Simulation summary

With PBEsol+D3(BJ), we obtain for a 2D sheet of antimony sulfide (Sb2S3) (C2/m) (3 layers) (remark: doubtful) an ionization potential of 5.64 eV. Calculations on a 2D sheet of α-lead(II) oxide (P4/nmm) (1 layer) with rev-vdW-DF2 yield an ionization potential of 4.83 eV. Calculations on the (100) surface plane of zirconium dioxide (ZrO2) (P42/nmc) (7.2 Å film) with DFT (PBE) yield an ionization potential of 5.85 eV. With r2SCAN+D4, we obtain for the (010) surface of monoclinic NaOH (P21/m) (10.1 Å film) an ionization potential of 4.38 eV. With RPBE+D3, we obtain for a (11-20)-oriented wurtzite cadmium telluride surface (11.7 Å film) an ionization potential of 5.31 eV. When CdTe (phase not stated) is measured, the ionisation energy is 5.78 eV (photothreshold). With HSE06@PBE, we obtain for a (010)-oriented CdHg2ZnS4 surface (Cm) (4.1 Å film) an ionization potential of 6.50 eV. With DFT (PBEsol), we obtain for the (11-20) surface of CuPt-ordered InAlP2 (R3m) (6.0 Å film) an ionization potential of 5.49 eV. With hybrid DFT (HSE06), we obtain for a (0001) film of Al2O3 (about 9 Å thick, with Ga for the outermost Al) an ionization potential of 7.54 eV. Calculations on a (110) film of ThSiO4 (about 13 Å thick) with DFT (PBEsol) yield an ionization potential of 7.08 eV. With DFT (PBEsol), we obtain for a (11-20)-oriented InGa2Al2Sb5 surface (R3m) (4.4 Å film) an ionization potential of 4.96 eV. With r2SCAN+rVV10, we obtain for a sheet of HfZr2TiSe8 (P2/m) (2 layers) an ionization potential of 5.78 eV. Calculations on the (11-20) surface plane of cadmium germanium nitride (CdGeN2) (P3m1) (6.6 Å film) with DFT (PBEsol) yield an ionization potential of 5.23 eV. With r2SCAN+D3(BJ), we obtain for a 2D sheet of CdSnS2 (R3m) (1 layer) (remark: doubtful) an ionization potential of 5.55 eV. Calculations on a neutral Te vacancy defect (VTe) (next to 3 Al) in a sheet of InGa2Al3Te6 (36-atom cell) with DFT (LDA) (remark: doubtful) yield an ionization potential of 5.22 eV. Calculations on a 2D sheet of Ge4SSe3 with hybrid DFT (HSE06) yield an ionization potential of 4.48 eV. With DFT (PBE), we obtain for the (100) surface plane of lithium nickel oxide (LiNiO2) (C2/m) (9.6 Å film) an ionization potential of 6.39 eV.